Computed values

a (110)-oriented tetragonal PbSr₃Te₄ surface (P4/mmm) (thickness t = 6.6 Å) was studied in r2SCAN, where its conduction band minimum below the vacuum level equals 2.69 eV. Within LDA, a (001)-oriented slab of PtCaH₄ (about 10 Å thick, orientation given in the ordered crystal's axes, with fluorine in place of the outermost hydrogen) is found to have a conduction band minimum below the vacuum level of 3.38 eV.